First-principles data

We ran r²SCAN+rVV10 on MnCdSe2 [P3m1, no. 156] and found that its spacing between the uppermost valence band and the next one of like spin is 0.02 eV.
We ran r²SCAN+rVV10 on YbAgK2Cl6 [R-3m, no. 166] and found that its spacing between the uppermost valence band and the next one of like spin is 0.00 eV.
When Dy-211 (CuDy2BaO5) is calculated with r2SCAN, the spacing between the uppermost valence band and the next one of like spin is 0.00 eV.
When V2K3Br2F5 [I4/mmm, no. 139] is calculated with r²SCAN+U, the spacing between the uppermost valence band and the next one of like spin is 0.00 eV.
We ran r²SCAN+U+rVV10 on RuNiCsBr6 [P312, no. 149] and found that its spacing between the uppermost valence band and the next one of like spin is 0.01 eV.
We ran r²SCAN+rVV10 on RuTlNa2Cl8 [P2/m, no. 10] and found that its spacing between the uppermost valence band and the next one of like spin is 0.34 eV.
We ran r²SCAN+U on VMgSrF6 [P-31c, no. 163] and found that its spacing between the uppermost valence band and the next one of like spin is 0.00 eV.
When Cu3Fe4P6O24 [P-1, no. 2] is calculated with r²SCAN+U, the spacing between the uppermost valence band and the next one of like spin is 0.07 eV.